Computed values

* K1 Sc1 Te2 in R-3m, rhombohedral: DFT (r2SCAN) (remark: without LO-TO splitting) highest-frequency Γ mode without LO–TO splitting 240 cm⁻¹
* Li2HgSnS2Se2 in Fmm2: PET-MAD-S 1.6 (machine-learned potential) (remark: without LO-TO splitting) highest-frequency Γ mode without LO–TO splitting 385 cm⁻¹
* Na2NiH4 in I4/mmm: DFT-PBEsol (remark: without LO-TO splitting) highest-frequency Γ mode without LO–TO splitting 1483 cm⁻¹
* Pb1 S2 Se2 Zn3 in Pmm2, orthorhombic: PET-MAD-S 1.6 (machine-learned potential) (remark: without LO-TO splitting) highest-frequency Γ mode without LO–TO splitting 293 cm⁻¹
* Fe1 Ni5 Pd1 in Imm2, orthorhombic: SevenNet-0 (machine-learned potential) (remark: without LO-TO splitting) highest-frequency Γ mode without LO–TO splitting 279 cm⁻¹
* Fe1 Ga1 Mn2 in P4/mmm, tetragonal: MACE-MPA-0 (machine-learned potential) (remark: without LO-TO splitting) highest-frequency Γ mode without LO–TO splitting 233 cm⁻¹
* C11H7AuIN in P-1, triclinic, at 2 GPa: r²SCAN+D3(BJ) (remark: without LO-TO splitting) highest-frequency Γ mode without LO–TO splitting 3222 cm⁻¹
* Cd1 Cs4 Sn2 Zn1 in C2/m, monoclinic: MACE-MPA-0 (machine-learned potential) (remark: without LO-TO splitting) highest-frequency Γ mode without LO–TO splitting 180 cm⁻¹